Computed values

cubic Fe5Co3 (space group Im-3m) was studied in DFT (r2SCAN), where its formation enthalpy equals -0.19 eV/atom. The (010) surface of ScMoB2 (space group Amm2) (4.9 Å film) was studied in DFT (PBEsol), where its average DOS within approximately ±0.2 eV of the Fermi level equals 0.924 states/eV per atom. A neutral C vacancy in hexagonal Zr4AuSnC2 (space group P-6m2) (cell size N_atoms = 32) was studied in hybrid DFT (HSE06), where its average DOS within approximately ±0.4 eV of the Fermi level equals 0.453 states/eV per atom. Within DFT (r2SCAN), rhombohedral Sc4NiCu2Ga (space group R-3m) is found to have a formation enthalpy of -0.45 eV/atom. A Bi substitutional on Te (next to 1 Be and 3 Hg) in orthorhombic BeHg3Te4 (space group Amm2) (substituted fraction x = 1/16) was studied in BEEF-vdW (remark: doubtful: it includes the strain energy of another functional's geometry), where its substitutional energy equals 1.16 eV. Within hybrid DFT (HSE06), a neutral Mo-on-Al antisite (14-fold site) in rhombohedral V2Mo2Al3 (space group R-3m) (relative to the pure elements, supercell of 28 atoms) (remark: doubtful: it includes the strain energy of another functional's geometry) is found to have a formation enthalpy of 0.68 eV. monoclinic FePd2Pt2 (space group Cm) was studied in DFT (PBEsol), where its average DOS within approximately ±0.4 eV of the Fermi level equals 1.150 states/eV per atom, its degree of spin polarisation around E_F equals -18.51 %, its G_Hill equals 77.60 GPa, its VRH Young's modulus equals 208.9 GPa, its largest normal-mode wavenumber at the simulation cell's Brillouin-zone center equals 204.7 cm-1 and its highest spin magnetic moment among all atomic sites equals 3.200 Bohr magnetons. Within hybrid DFT (HSE06), Se substituting for Cu in chalcopyrite CuAlS2 (space group I-42d) (1 in 8) (remark: doubtful: it includes the strain energy of another functional's geometry) is found to have a substitutional energy of 3.53 eV. Within hybrid DFT (HSE06), a Si substitutional on Ge in monoclinic Mg2Ge2PAs3 (space group C2) (substituted fraction x = 1/8) (remark: doubtful: it includes the strain energy of another functional's geometry) is found to have a substitutional energy of -0.27 eV. Within DFT (PBEsol), a sheet of Pt3TeS4Se is found to have a calculated largest energy gap near the Fermi level of 1.455 eV and a calculated occupied-unoccupied gap of 1.455 eV. A Sb substitutional on Se (site 4 of 6) in trigonal ZrSn4S4Se6 (space group P3m1) (substituted fraction x = 1/18) was studied in r2SCAN+D3(BJ) (remark: doubtful: the moment doesn't fit the electron count, so bands are partly filled on this k-mesh), where its net magnetic moment of the simulation cell (spin only) equals 0.750 Bohr magnetons and its highest spin magnetic moment among all atomic sites equals 0.175 Bohr magnetons. A sheet of As2SSe2 (space group R-3m) (3 layers) was studied in HSE06+D3, where its IP equals 5.44 eV. Within DFT (PBEsol), a (001)-oriented surface of orthorhombic Cs2PdH2 (space group Pnnm) (8.1 Å slab) is found to have a surface formation energy of 0.20 J/m². A (001)-oriented surface of orthorhombic Fe5Ni6Ge (space group Immm) (15.7 Å slab) was studied in DFT (PBEsol), where its avg. NN distance r_NN equals 2.441 Å, its vertical distance between the film's topmost and bottommost nuclei equals 14.12 Å and its smallest interatomic separation equals 2.424 Å. Within PBEsol+D3(BJ), a (001)-oriented surface of monoclinic In2Al (space group C2/c) (13.3 Å slab) (remark: doubtful: it includes the strain energy of another functional's geometry) is found to have a surface formation energy of 0.95 J/m². The (100) surface of BaCuSi (space group P4/nmm) (10.4 Å film) was studied in rVV10, where its average DOS within approximately ±0.2 eV of the Fermi level equals 0.459 states/eV per atom.